DFT results

Within PBE+D3(BJ), Al3GaN4 (space group Pm, #6) is found to have a directional harmonic mean hole mass ⟨1/m_h*⟩⁻¹ of 0.696 m_0.
GeHfO4 (space group P321, #150) was studied in LAK (remark: doubtful), where its directional harmonic mean hole mass ⟨1/m_h*⟩⁻¹ equals 3.395 m_0.
Within MS2, GeSi5C5Sn (space group R3, #146) (biaxially strained by +1% in the (0001) plane) is found to have a directional harmonic mean hole mass ⟨1/m_h*⟩⁻¹ of 0.615 m_0, an E(ε) − E(0) of 3.460 meV atom⁻¹ and a mean in-plane stress σ_∥ (positive = tensile) of 4.617 GPa.
Within DFT (PBEsol), AlScLu2O6 (space group I4/m, #87) (under 4 GPa) (remark: doubtful) is found to have a directional harmonic mean hole mass ⟨1/m_h*⟩⁻¹ of 1.321 m_0.